DFT results

- ZrCrB (P4/nmm): r2SCAN meta-GGA Pugh's ratio B/G 2.12
- NiRhCu4 (P4/mmm): r2SCAN with spin–orbit coupling MAE/V 2.72 MJ/m³, E_MCA 1.2 meV per magnetic atom, spin magnetization 0.12 T